## Gd,Ta co-doped antipolar orthorhombic Pbca HfO₂ with 3.12% Gd and 3.12% Ta on the cation sites, cell and ions relaxed to zero stress, single Hf₃₀GdTaO₆₄ SQS cell
LDA results
remark: not checked against measurements
shortest edge of the pseudocubic cell: 4.957 Å
middle edge of the pseudocubic cell: 5.009 Å
longest edge of the pseudocubic cell: 5.182 Å

## HfO₂:Ba (3.12 cat%) in the monoclinic P21/c phase with compensating V_O on 1.56% of sites, film constrained in plane to the (001) net of the polar phase, biaxially strained by +3%, own lowest-energy orientation, alloy modeled by one Hf₃₁BaO₆₃ SQS
PBEsol results
remark: not checked against measurements
shortest edge of the pseudocubic cell: 5.089 Å
middle edge of the pseudocubic cell: 5.171 Å
longest edge of the pseudocubic cell: 5.406 Å

## yttrium and gallium co-doped monoclinic ZrO₂ (P21/c) on 3.12% and 3.12% of cation sites respectively, with 1.56% of O sites vacant for charge compensation, cell and ions relaxed to zero stress, single Zr₃₀YGaO₆₃ SQS cell
HSE06 results
remark: not checked against measurements
shortest edge of the pseudocubic cell: 5.159 Å
middle edge of the pseudocubic cell: 5.191 Å
longest edge of the pseudocubic cell: 5.334 Å

## tetragonal (P42/nmc) Hf0.5Zr0.5O2 with Ba on 3.12% of the cation sites and compensating vacancies on 1.56% of the O sites, clamped to the polar phase's (111) plane at +2% biaxial strain, in its own lowest orientation, one quasi-random Zr16Hf15BaO63 cell
PBEsol results
remark: not checked against measurements; the tetragonal cell is distorted, and is tetragonal only on average
shortest edge of the pseudocubic cell: 5.129 Å
middle edge of the pseudocubic cell: 5.159 Å
longest edge of the pseudocubic cell: 5.182 Å

## Hf₀.₅Zr₀.₅O₂:Sm (18.8 cat%) in the monoclinic P21/c phase with compensating V_O on 4.69% of sites, cell and ions relaxed to zero stress, single Hf₁₃Zr₁₃Sm₆O₆₁ SQS cell
LDA results
remark: not checked against measurements
shortest edge of the pseudocubic cell: 5.165 Å
middle edge of the pseudocubic cell: 5.188 Å
longest edge of the pseudocubic cell: 5.290 Å

## lanthanum and titanium co-doped monoclinic ZrO₂ (P21/c) on 12.5% and 6.25% of cation sites respectively, with 3.12% of O sites vacant for charge compensation, cell and ions relaxed to zero stress, single Zr₂₆La₄Ti₂O₆₂ SQS cell
LDA results
remark: not checked against measurements
shortest edge of the pseudocubic cell: 5.133 Å
middle edge of the pseudocubic cell: 5.186 Å
longest edge of the pseudocubic cell: 5.294 Å

## aluminum-doped Hf₀.₅Zr₀.₅O₂, antipolar orthorhombic phase (Pbca), 6.25% of cation sites doped, 1.56% of oxygen sites vacant as compensation, film constrained in plane to the (001) net of the polar phase, biaxially strained by 0%, own lowest-energy orientation, alloy modeled by one Hf₁₅Zr₁₅Al₂O₆₃ SQS
r2SCAN results
remark: not checked against measurements
shortest edge of the pseudocubic cell: 5.010 Å
middle edge of the pseudocubic cell: 5.030 Å
longest edge of the pseudocubic cell: 5.261 Å

## antipolar Pbca phase of HfO₂, fully relaxed cell
LDA results
shortest edge of the pseudocubic cell: 4.949 Å
middle edge of the pseudocubic cell: 5.001 Å
longest edge of the pseudocubic cell: 5.177 Å

## tetragonal HfO₂ in P42/nmc with non-compensating O vacancies at 3.12% of the O sites, unstrained Hf₃₂O₆₂ supercell
HSE06 results
remark: not checked against measurements
shortest edge of the pseudocubic cell: 5.051 Å
middle edge of the pseudocubic cell: 5.051 Å
longest edge of the pseudocubic cell: 5.181 Å

## t-HfO₂:Ba (P42/nmc) with 6.25% Ba on the cation sublattice and 3.12% charge-compensating V_O on the O sublattice, cell and ions relaxed to zero stress, single Hf₃₀Ba₂O₆₂ SQS cell
HSE06 results
remark: not checked against measurements; the tetragonal cell is distorted, and is tetragonal only on average
shortest edge of the pseudocubic cell: 5.110 Å
middle edge of the pseudocubic cell: 5.135 Å
longest edge of the pseudocubic cell: 5.203 Å

## antipolar orthorhombic (Pbca) ZrO2 with Lu on 18.8% of the cation sites and compensating vacancies on 4.69% of the O sites, stress-free, one quasi-random Zr26Lu6O61 cell
r²SCAN+rVV10 results
remark: not checked against measurements; a more distorted form of the stress-free antipolar phase is lower
shortest edge of the pseudocubic cell: 5.107 Å
middle edge of the pseudocubic cell: 5.122 Å
longest edge of the pseudocubic cell: 5.240 Å

## Hf₀.₅Zr₀.₅O₂:Y (6.25 cat%) in the monoclinic P21/c phase with compensating V_O on 1.56% of sites, cell and ions relaxed to zero stress, single Hf₁₅Zr₁₅Y₂O₆₃ SQS cell
HSE06 results
remark: not checked against measurements
shortest edge of the pseudocubic cell: 5.170 Å
middle edge of the pseudocubic cell: 5.195 Å
longest edge of the pseudocubic cell: 5.332 Å

## Sn-doped tetragonal HfO₂ (P42/nmc) with 25% of the cation sites substituted, cell and ions relaxed to zero stress, single Hf₂₄Sn₈O₆₄ SQS cell
PBEsol results
remark: not checked against measurements; the tetragonal cell is distorted, and is tetragonal only on average
shortest edge of the pseudocubic cell: 5.055 Å
middle edge of the pseudocubic cell: 5.075 Å
longest edge of the pseudocubic cell: 5.272 Å

## Hf₀.₅Zr₀.₅O₂:Ca (6.25 cat%) in the monoclinic P21/c phase with compensating V_O on 3.12% of sites, film constrained in plane to the (111) net of the polar phase, biaxially strained by +2%, own lowest-energy orientation, alloy modeled by one Hf₁₅Zr₁₅Ca₂O₆₂ SQS
r2SCAN results
remark: not checked against measurements
shortest edge of the pseudocubic cell: 4.987 Å
middle edge of the pseudocubic cell: 5.159 Å
longest edge of the pseudocubic cell: 5.339 Å

## t-ZrO₂:Al (P42/nmc) with 6.25% Al on the cation sublattice and 1.56% charge-compensating V_O on the O sublattice, cell and ions relaxed to zero stress, single Zr₃₀Al₂O₆₃ SQS cell
PBEsol results
remark: not checked against measurements
shortest edge of the pseudocubic cell: 5.053 Å
middle edge of the pseudocubic cell: 5.053 Å
longest edge of the pseudocubic cell: 5.170 Å

## magnesium-doped ZrO₂, antipolar orthorhombic phase (Pbca), 3.12% of cation sites doped, 1.56% of oxygen sites vacant as compensation, film constrained in plane to the (111) net of the polar phase, biaxially strained by 0%, own lowest-energy orientation, alloy modeled by one Zr₃₁MgO₆₃ SQS
LDA results
remark: not checked against measurements
shortest edge of the pseudocubic cell: 4.998 Å
middle edge of the pseudocubic cell: 5.040 Å
longest edge of the pseudocubic cell: 5.211 Å

## tellurium-doped o-HfO₂ (Pbcn), dopant content 12.5% of cation sites, cell and ions relaxed to zero stress, single Hf₂₈Te₄O₆₄ SQS cell
r2SCAN results
remark: not checked against measurements
shortest edge of the pseudocubic cell: 4.980 Å
middle edge of the pseudocubic cell: 5.236 Å
longest edge of the pseudocubic cell: 5.677 Å

## monoclinic (P21/c) ZrO2 with Se on 6.25% of the anion sites, unstrained Zr₃₂O₆₀Se₄ supercell
LDA results
remark: not checked against measurements
shortest edge of the pseudocubic cell: 5.175 Å
middle edge of the pseudocubic cell: 5.208 Å
longest edge of the pseudocubic cell: 5.265 Å

## yttrium-doped Hf₀.₅Zr₀.₅O₂, antipolar orthorhombic phase (Pbca), 6.25% of cation sites doped, 1.56% of oxygen sites vacant as compensation, film constrained in plane to the (001) net of the polar phase, biaxially strained by +2%, own lowest-energy orientation, alloy modeled by one Hf₁₅Zr₁₅Y₂O₆₃ SQS
PBEsol results
remark: not checked against measurements
shortest edge of the pseudocubic cell: 4.948 Å
middle edge of the pseudocubic cell: 5.151 Å
longest edge of the pseudocubic cell: 5.358 Å

## La-doped monoclinic HfO₂ (P21/c) with 6.25% of cation sites doped, charge-compensating O vacancies on 1.56% of O sites and uncompensated O vacancies on a further 1.56%, cell and ions relaxed to zero stress, single Hf₃₀La₂O₆₂ SQS cell
PBEsol results
remark: not checked against measurements
shortest edge of the pseudocubic cell: 5.109 Å
middle edge of the pseudocubic cell: 5.207 Å
longest edge of the pseudocubic cell: 5.281 Å

## baddeleyite-type (P21/c) HfO₂ with 6.25% Mo substitution and 3.12% charge-compensating vacancies, both as a share of cation sites, cell and ions relaxed to zero stress, single Hf₂₉Mo₂O₆₄ SQS cell
r²SCAN+rVV10 results
remark: not checked against measurements
shortest edge of the pseudocubic cell: 5.081 Å
middle edge of the pseudocubic cell: 5.177 Å
longest edge of the pseudocubic cell: 5.232 Å

## ZrO₂:Y (6.25 cat%) in the monoclinic P21/c phase with compensating V_O on 1.56% of sites, film constrained in plane to the (111) net of the polar phase, biaxially strained by +3%, own lowest-energy orientation, alloy modeled by one Zr₃₀Y₂O₆₃ SQS
r2SCAN results
remark: not checked against measurements
shortest edge of the pseudocubic cell: 5.043 Å
middle edge of the pseudocubic cell: 5.204 Å
longest edge of the pseudocubic cell: 5.375 Å

## polar orthorhombic (Pca21) HfO₂ with Ce on 6.25% of the cation sites, film constrained in plane to the (111) net of the polar phase, biaxially strained by -2%, own lowest-energy orientation, alloy modeled by one Hf₃₀Ce₂O₆₄ SQS
PBEsol results
remark: not checked against measurements
shortest edge of the pseudocubic cell: 5.022 Å
middle edge of the pseudocubic cell: 5.040 Å
longest edge of the pseudocubic cell: 5.197 Å

## In/Nb co-doped orthorhombic Pbcn HfO₂ with 6.25% In and 6.25% Nb on the cation sites, cell and ions relaxed to zero stress, single Hf₂₈In₂Nb₂O₆₄ SQS cell
LDA results
remark: not checked against measurements
shortest edge of the pseudocubic cell: 4.874 Å
middle edge of the pseudocubic cell: 5.145 Å
longest edge of the pseudocubic cell: 5.653 Å